Calculated properties

theta-CuGa2 [P4/mmm], +1% uniaxial strain along [110] / DFT-LDA / density of states within about 0.2 eV of the Fermi level 0.243 states/eV per atom / mean Fermi velocity 11.37 10⁵ m/s / energy relative to the unstrained cell 0.667 meV/atom / uniaxial stress, positive in tension 1.438 GPa
Pt2PdNiSi4 [Pm, monoclinic] / PW91 / density of states within about 0.2 eV of the Fermi level 0.261 states/eV per atom
FeS [P4/nmm] / DFT-LDA / density of states within about 0.2 eV of the Fermi level 0.550 states/eV per atom / mean Fermi velocity 3.086 10⁵ m/s
FeNiGe [P63/mmc], +2.4% biaxial strain in the (11-20) plane / DFT-LDA / density of states within about 0.2 eV of the Fermi level 1.146 states/eV per atom / spin polarisation near the Fermi level -51.08 % / largest spin moment on one atom 1.615 μB